Simulation summary

* LaF₃(0001) slab, ligand transfer F* + CF3COOH → CF3COO* + HF, which hands CF3COO to a top La atom (originally bonded to 9 F), surface area of 1.33 nm² per cell: ωB97M-V//r²SCAN+rVV10 (remark: not checked against measurements) energy of adsorption before the reaction step (negative if bound) -1.09 eV, net reaction energy including product desorption, relative to the separated reactants -0.32 eV, reaction energy to the adsorbed products, referenced to the separated reactants, excluding desorption -0.98 eV, reaction energy of the product desorption step 0.66 eV
* diamond (110) (H-terminated apart from the reacting site), reaction H(g) + CH3* → CH4(g) (abstraction by a radical) at a surface C atom, H adsorbed on a neighbouring C atom, 1.07 nm² slab cell: ωB97M-V//r²SCAN+rVV10 (remark: not checked against measurements) energy of adsorption before reaction, with negative values for bound states 0.04 eV, overall reaction energy, from separated reactants to separated products -1.68 eV, reaction energy to the adsorbed product state, referenced to the separated reactants, before desorption -1.85 eV, E_des (product) 0.17 eV
* clean InN(0001)-2×2 with In adatoms, reaction Ga(C2H5)3(g) → Ga(C2H5)2* + C2H5* (dissociative adsorption; Ga(C2H5)2 goes to the In adatom and C2H5 to the In rest atom) at an adatom and the nearest rest atom (bare In and bare In), 1.30 nm² cell: rev-vdW-DF2//r²SCAN+rVV10 (remark: not checked against measurements; its electronic state is in doubt) energy of adsorption before reaction, with negative values for bound states -1.08 eV, E(product) − E(separated reactants) -1.15 eV
* H-terminated Si(110) (one H per surface Si atom), etch step (*Si)(*SiH)2Si• + CHF3(g) → (*Si)(*SiH)2SiF + CHF2(g) (the dangling bond taking F from CHF3), simulation cell of 1.25 nm²: rev-vdW-DF2//r²SCAN+rVV10 (remark: not checked against measurements) energy change on adsorption of the intact reactant (negative if bound) -0.17 eV, energy of the separated products relative to the separated reactants -0.28 eV, E(adsorbed products) − E(separated reactants) -0.41 eV, energy required to desorb the volatile reaction product 0.13 eV
* α-cristobalite SiO₂(101) with 4.9 OCH₃ per nm², etch step (*O)3Si(OCH3) + HCl(g) → (*O)3SiCl + CH3OH(g) (HCl replacing OCH3), simulation cell of 1.63 nm²: HSE06-D3(BJ)//r²SCAN+rVV10 with a CCSD(T) cluster correction (remark: not checked against measurements) energy change on adsorption of the intact reactant (negative if bound) -0.28 eV, energy of the separated products relative to the separated reactants 0.36 eV, E(adsorbed products) − E(separated reactants) 0.01 eV, energy required to desorb the volatile reaction product 0.35 eV
* hydroxylated α-Al₂O₃(0001), with 15.3 bridging OH per nm², reaction O-H* + TiCp(NMe2)3 → O-Ti(C5H5)(NMe2)2* + HNMe2 (first ligand exchange), in-plane supercell area of 1.37 nm²: r²SCAN+rVV10 (remark: not checked against measurements) energy change on reactant adsorption (adsorbed minus separated) -1.04 eV, reaction energy from separated reactants to separated products at the most favorable site found -0.43 eV, ΔE_rxn from separated reactants to products still adsorbed on the surface 0.40 eV
* adsorbate-free TaC(100), etch step NF3(g) → F (on 1 Ta) + NF2 (on 1 Ta) (NF3 breaking its N-F bond), surface area of 1.29 nm² per cell: r²SCAN+rVV10 (remark: not checked against measurements) energy of adsorption before the reaction step (negative if bound) -0.52 eV, energy of the product relative to the separated reactants -4.45 eV
* bare InP(110) surface, reaction GeH4(g) → GeH3* + H* (dissociative adsorption; GeH3 goes to the In atom and H to the P atom) at two bonded surface atoms (bare In and bare P), A = 1.47 nm² per surface cell: RPBE//r²SCAN+rVV10 (remark: not checked against measurements) energy of adsorption before reaction, with negative values for bound states 0.09 eV, E(product) − E(separated reactants) 0.14 eV, E_rxn at the most stable site found (product vs. separated reactants) -0.33 eV
* Cl-covered Ge(110), reaction AsH3(g) + Cl* → AsH2* + HCl(g) (exchange with a surface group; the two bonds swap partners) at a surface Ge atom, A = 1.36 nm² per surface cell: ωB97M-V//r²SCAN+rVV10 with a CCSD(T) cluster correction (remark: not checked against measurements; includes the strain of a crowded layer) energy of adsorption before reaction, with negative values for bound states -0.22 eV, overall reaction energy, from separated reactants to separated products -0.26 eV, reaction energy to the adsorbed product state, referenced to the separated reactants, before desorption -0.47 eV, E_des (product) 0.21 eV
* TiN(111), with a full layer of NH in the places of the next N, reaction N-Ti(C5H5)(NMe2)2* + NH3 → N-Ti(C5H5)(NH2)(NMe2)* + HNMe2 (co-reactant's ligand exchange; following N-H* + TiCp(NMe2)3 → N-Ti(C5H5)(NMe2)2* + HNMe2; the grafted Ti is bonded to one N of the surface), A = 0.93 nm² per surface cell: rev-vdW-DF2//r²SCAN+rVV10 (remark: not checked against measurements) energy of adsorption before reaction, with negative values for bound states -0.45 eV, overall reaction energy, from separated reactants to separated products 0.07 eV, reaction energy at the most stable site found, from separated reactants to separated products -0.49 eV, reaction energy to the adsorbed product state, referenced to the separated reactants, before desorption -0.29 eV, E_des (product) 0.37 eV
* amorphous InGaZnO₄ with a surface OH density of 6.9 nm⁻², reaction O-H* + GaCl3 → O-GaCl2* + HCl (first ligand exchange), in-plane supercell area of 1.16 nm²: HSE06-D3(BJ)//r²SCAN+rVV10 (remark: not checked against measurements; includes a rearrangement of the surface; one patch of a glass that a learned potential made) energy change on reactant adsorption (adsorbed minus separated) -2.24 eV
* GaN(0001)-2×2, N adatom structure, H-covered, reaction SiH2Cl2(g) + H* → SiH2Cl* + HCl(g) (exchange with a surface group; the molecule's Cl atom bonds to the surface group's H atom, and the rest of the molecule stays on the surface) at a surface N adatom, A = 1.05 nm² per surface cell: HSE06-D3(BJ)//r²SCAN+rVV10 (remark: not checked against measurements) energy of adsorption before reaction, with negative values for bound states -0.51 eV, overall reaction energy, from separated reactants to separated products -0.29 eV, reaction energy to the adsorbed product state, referenced to the separated reactants, before desorption -0.75 eV, E_des (product) 0.46 eV
* bare anatase TiO₂(001) surface, etch step *TiCl2 + HCl(g) → *TiCl2-Cl + H (on 1 O) (HCl splitting its H-Cl bond; once the site has reacted with 2 HCl), surface area of 1.28 nm² per cell: r²SCAN+rVV10 (remark: not checked against measurements; the reference surface relaxed to a lower form; the surface is metastable, as it has a lower form) energy of adsorption before the reaction step (negative if bound) -0.31 eV, energy of the product relative to the separated reactants -0.81 eV
* clean (101̄0) surface of AlN, reaction N2H4(g) → N2H3* + H* (dissociative adsorption; N2H3 goes to the Al atom and H to the N atom) at two top atoms that face each other across a trough (bare Al and bare N), in-plane supercell area of 1.23 nm²: rev-vdW-DF2//r²SCAN+rVV10 (remark: not checked against measurements) energy change on reactant adsorption (adsorbed minus separated) -2.62 eV, E(product) − E(separated reactants) -3.17 eV
* clean GaAs(110), reaction Ga(CH3)3(g) → Ga(CH3)2* + CH3* (dissociative adsorption; Ga(CH3)2 goes to the P atom and CH3 to the Ga atom) at two bonded surface atoms (bare Ga and bare P), 1.35 nm² cell: RPBE//r²SCAN+rVV10 (remark: not checked against measurements) energy of adsorption before reaction, with negative values for bound states 0.14 eV, E(product) − E(separated reactants) -0.26 eV
* bare Co(0001), reaction H2O → OH* + H* (dissociative adsorption), 0.84 nm² cell: RPBE//r²SCAN+rVV10 (remark: not checked against measurements) energy of adsorption before reaction, with negative values for bound states -0.04 eV, E(product) − E(separated reactants) -0.28 eV
* beta-ZrF₄ (100), ligand transfer F* + B(CH3)3 → CH3* + BF(CH3)2, which hands CH3 to a top Zr atom (originally bonded to 6 F), surface area of 1.54 nm² per cell: ωB97M-V//r²SCAN+rVV10 (remark: not checked against measurements) energy of adsorption before the reaction step (negative if bound) -0.34 eV, net reaction energy including product desorption, relative to the separated reactants 0.75 eV, reaction energy to the adsorbed products, referenced to the separated reactants, excluding desorption -0.11 eV, reaction energy of the product desorption step 0.87 eV
* hydroxylated monoclinic ZrO2(-111), with 4.5 bridging OH per nm², reaction O-H* + TaCl5 → O-TaCl4* + HCl (first ligand exchange), 1.33 nm² cell: r²SCAN+rVV10 (remark: not checked against measurements; a more strongly bound state lies off this path) energy of adsorption before reaction, with negative values for bound states -2.70 eV
* otherwise H-covered 3C-SiC(001)-2×1, reaction SiF4(g) → SiF3* + F* (dissociative adsorption) at the two atoms of one dimer (bare Si and bare Si), 1.52 nm² cell: HSE06-D3(BJ)//r²SCAN+rVV10 (remark: not checked against measurements) energy of adsorption before reaction, with negative values for bound states -0.37 eV, E(product) − E(separated reactants) -3.02 eV
* F-terminated m-HfO₂(1̄11) (18.3 F nm⁻²), ligand transfer F* + CCl4 → Cl* + CFCl3, which hands Cl to a top Hf atom (originally bonded to 5 F and 3 O), surface area of 1.31 nm² per cell: RPBE//r²SCAN+rVV10 (remark: not checked against measurements; the starting site has a lower form; the surface is metastable, as it has a lower form) energy of adsorption before the reaction step (negative if bound) 0.26 eV, reaction energy to the adsorbed products, referenced to the separated reactants, excluding desorption 1.80 eV, energy of the separated products relative to the separated reactants, in the most stable surface configuration found 0.34 eV
* β-Si3N4(0001) with 6.0 OH and 6.0 NH per nm², etch step (*N)2SiF2 + HCl(g) → (*N)SiClF2 + *NH (HCl breaking the Si-N back bond; once the site has reacted with 1 HF; the site also has a dative bond to *NH2), 1.50 nm² cell: HSE06-D3(BJ)//r²SCAN+rVV10 (remark: not checked against measurements; a proton is already shared or passed in the adsorbed state; other bonds change too; the surface is metastable, as it has a lower form) energy change on adsorption of the intact reactant (negative if bound) -0.65 eV
* clean wurtzite ZnO(101̄0) surface, ligand transfer O* + SOF2 → O-SOF* + F*, which hands F to a top Zn atom (originally bonded to 3 O), surface area of 1.34 nm² per cell: HSE06-D3(BJ)//r²SCAN+rVV10 (remark: not checked against measurements) energy of adsorption before the reaction step (negative if bound) -0.91 eV, energy of the product relative to the separated reactants -2.18 eV
* Si0.5Ge0.5(100)-(2×1), with one Cl on each dimer atom, etch step (*Ge)SiCl3 + Cl(g) → *Ge• + SiCl4(g) (Cl• breaking the last Si-Ge back bond, from the Si side; once the site has reacted with 2 Cl2), at a site where one Si atom starts bonded to Cl at 2.07, Cl at 2.07, Cl at 2.09, Cl at 2.68, Ge at 2.55 Å, 1.22 nm² cell: RPBE//r²SCAN+rVV10 (remark: not checked against measurements; includes the strain of a crowded layer; one random arrangement of the alloy; without the halogen atom's spin-orbit coupling) energy of adsorption before the reaction step (negative if bound) -0.19 eV
* bare GaSb(110), etch step *Ga + *SbH2 + HCl(g) → *Ga-Cl + SbH3(g) (HCl turning SbH2 into SbH3; once the site has reacted with 2 HCl), 1.58 nm² cell: RPBE//r²SCAN+rVV10 (remark: not checked against measurements) energy change on adsorption of the intact reactant (negative if bound) 0.00 eV, energy of the separated products relative to the separated reactants 0.36 eV, reaction energy from separated reactants to separated products at the most favorable site found -0.50 eV, E(adsorbed products) − E(separated reactants) 0.65 eV